Computed values

Calculations on a Si vacancy in monoclinic Ac$_3$Si$_2$S$_8$I in C2/c, no. 15 (in the growth that favours it most) with r2SCAN+rVV10 with HSE06 band edges (remark: further charges may be stable) yield a defect formation energy at the valence band maximum (q = -2) of 6.35 eV, a defect formation energy at the valence band maximum (q = -3) of 9.26 eV and a defect formation energy at the valence band maximum (q = -4) of 11.50 eV.
Calculations on As vacancy in Sr3Si2As4 in C2/c (site 8f at 0.24 0.43 0.25, in the growth that favours it most) with r2SCAN+rVV10 with HSE06 band edges (remark: further charges may be stable) yield a defect formation energy at the valence band maximum (q = +3) of 1.02 eV, a defect formation energy at the valence band maximum (q = +2) of 0.96 eV, a defect formation energy at the valence band maximum (q = +1) of 0.86 eV and a defect formation energy at the valence band maximum (q = 0) of 2.33 eV.
Calculations on antisite Si on the Ge sublattice in tetragonal ordered CdGe$_{0.5}$Si$_{0.5}$P$_2$ in I-4, no. 82 (in the growth that favours it most) with r2SCAN with HSE06 band edges yield a defect formation energy at the valence band maximum (q = +2) of 0.73 eV and a defect formation energy at the valence band maximum (q = 0) of 0.01 eV.
Calculations on a native S interstitial in rhombohedral ordered Cd$_{0.8}$Zn$_{0.2}$S in R3m, no. 160 (in the growth that favours it most) with r2SCAN with HSE06 band edges yield a defect formation energy at the valence band maximum (q = +2) of 0.35 eV, a defect formation energy at the valence band maximum (q = +1) of 0.45 eV, a defect formation energy at the valence band maximum (q = 0) of 1.04 eV, a defect formation energy at the valence band maximum (q = -1) of 3.84 eV and a defect formation energy at the valence band maximum (q = -2) of 5.75 eV.
Calculations on O on Sb's site in PtSiSb in Pbca (in the growth that favours it most) with r2SCAN with HSE06 band edges yield a defect formation energy at the valence band maximum (q = +1) of 4.58 eV, a defect formation energy at the valence band maximum (q = 0) of 4.21 eV, a defect formation energy at the valence band maximum (q = -1) of 4.29 eV, a defect formation energy at the valence band maximum (q = -2) of 4.86 eV and a defect formation energy at the valence band maximum (q = -3) of 5.83 eV.
Calculations on a Nd dopant on an Ag site in orthorhombic Cu$_2$AgPS$_4$ in Pmn2$_1$, no. 31 (in the growth that favours it most) with r2SCAN with HSE06 band edges (remark: further charges may be stable) yield a defect formation energy at the valence band maximum (q = +2) of 0.71 eV, a defect formation energy at the valence band maximum (q = +1) of 1.88 eV and a defect formation energy at the valence band maximum (q = 0) of 3.04 eV.
With r2SCAN with HSE06 band edges, we obtain for a Si dopant on an As site in triclinic CuAg$_2$AsO$_4$ in P1, no. 1 (in the growth that favours it most) (remark: further charges may be stable) a defect formation energy at the valence band maximum (q = -1) of 2.06 eV.
Calculations on F on O's site in Mg2Te2O7 in Cm (site 4b at 0.39 0.19 0.68, in equilibrium with the phases into which the crystal would decompose) with r2SCAN with HSE06 band edges yield a defect formation energy at the valence band maximum (q = +1) of -1.18 eV, a defect formation energy at the valence band maximum (q = 0) of 1.31 eV and a defect formation energy at the valence band maximum (q = -1) of 3.50 eV.
With r2SCAN+rVV10 with HSE06 band edges, we obtain for a Te vacancy in tetragonal GaInCuAgTe$_4$ in I-4, no. 82 (in the growth that favours it most) a defect formation energy at the valence band maximum (q = +2) of 1.98 eV, a defect formation energy at the valence band maximum (q = 0) of 1.91 eV and a defect formation energy at the valence band maximum (q = -2) of 3.42 eV.
Calculations on an In vacancy in cubic ordered In$_{0.25}$Ga$_{0.75}$As in P-43m, no. 215 (in the growth that favours it most) with r2SCAN+rVV10 with HSE06 band edges (remark: further charges may be stable) yield a defect formation energy at the valence band maximum (q = +1) of 2.79 eV, a defect formation energy at the valence band maximum (q = 0) of 3.14 eV, a defect formation energy at the valence band maximum (q = -1) of 3.28 eV, a defect formation energy at the valence band maximum (q = -2) of 3.71 eV and a defect formation energy at the valence band maximum (q = -3) of 4.33 eV.
Calculations on C on As's site in Al2AsP in P-4m2 (in the growth that favours it most) with r2SCAN with HSE06 band edges yield a defect formation energy at the valence band maximum (q = +1) of 2.75 eV, a defect formation energy at the valence band maximum (q = 0) of 2.14 eV and a defect formation energy at the valence band maximum (q = -1) of 2.21 eV.
Calculations on interstitial S in SiS2 in P21/c (in the growth that favours it most) with r2SCAN+rVV10 with HSE06 band edges yield a defect formation energy at the valence band maximum (q = +2) of 0.39 eV, a defect formation energy at the valence band maximum (q = +1) of 0.17 eV, a defect formation energy at the valence band maximum (q = 0) of 0.96 eV and a defect formation energy at the valence band maximum (q = -2) of 7.82 eV.